Calculated properties

crystal	space group	system	functional	result
K3OBr	Pm-3m, no. 221	-	HSE06	computed electronic band gap 2.20 eV
Sr2Sn3Bi3	R-3m, no. 166	-	r²SCAN	width of the photon-energy range with indefinite permittivity 0.00 eV; C* 3; L* colour parameter 91; a* 0.00; b* value 3; lowest of the three principal plasma energies 5.50 eV
NaPo6Te2	R-3, no. 148	-	r²SCAN	atomic volume 35.5 Å3/atom
CuBe2GaSe4	I-4	-	r²SCAN	mass per unit volume 5.02 g/cm³; ΔE vs. competing phases 18 meV/atom; cohesive energy of the solid 3.79 eV atom⁻¹
PbUO2F4	P-3m1, no. 164	-	r²SCAN	mass per unit volume 6.57 g/cm³; ΔE vs. competing phases 84 meV/atom; cohesive energy of the solid 5.25 eV atom⁻¹
InSbTe	P3m1, no. 156	wavelength: 532, thickness: 10	PBE, from the optical spectrum	Drude plasma energy ħω_p 7.41 eV
BaTaVO6	Pc, no. 7	-	DD-r2SCANH with spin-orbit coupling	minimum direct energy gap less the fundamental gap with the dielectric-dependent hybrid DD-r²SCANH 0.14 eV
CdInGaTe4	I-4, no. 82	-	r2SCAN+rVV10	mass per unit volume 5.75 g/cm³; ΔE vs. competing phases 10 meV/atom; cohesive energy of the solid 2.88 eV atom⁻¹
Sc4SnN3	P3m1, no. 156	-	GGA-PBE	formation energy -1.59 eV atom⁻¹
Ce2AsON	P3m1, no. 156	-	r²SCAN	κph anisotropy (most conductive over least conductive direction) at room temperature in r2SCAN 1.2; lattice thermal conductivity along the least conductive direction at room temperature (r2SCAN) 9.31 W/(m K); mean ratio of phonon line width to phonon frequency at room temperature (DFT-BTE, r2SCAN) 1.5 %; largest eigenvalue of κ_lat (r2SCAN, phonon BTE, T = 300 K) 11.41 W/(m K); mean free path above which phonons carry half of the heat at room temperature (Boltzmann transport, r²SCAN) 37.3 nm; r2SCAN-BTE orientationally averaged lattice thermal conductivity at room temperature in the isotopically pure limit 10.73 W/(m K)
Ba2CdTeO6	Fm-3m, no. 225	-	HSE06	atomic volume 14.6 Å3/atom
LiCu2Si	Fm-3m	-	r²SCAN	resistivity ρ at 300 K 5.4 μΩ·cm
RbLiGe2I6	R3, no. 146	-	r²SCAN	atomic volume 41.1 Å3/atom
ErPO4	I41/amd	-	r²SCAN	static dielectric constant ε0 8.4
vacancy-ordered double perovskite Cs2PdI6	-	element: Cs	PBEsol, harmonic	PBEsol frequency of the lowest zone-center optical mode (imaginary shown as negative) 28 cm⁻¹; highest Γ-point phonon frequency without LO-TO splitting (PBEsol) 201 cm⁻¹; minimum phonon wavenumber over wave vectors that double the unit cell (DFT-PBEsol, negative when imaginary) 19 cm⁻¹; largest imaginary phonon frequency from PBEsol (shown as negative, 0 if none) 0 cm⁻¹; maximum lattice vibrational frequency at the PBEsol level 201 cm⁻¹; ⟨ωph⟩ from PBEsol 74 cm⁻¹
TlNdS2	Fd-3m	-	the free ion's multiplets	μ_eff (free f ion, 300 K) 3.7 μB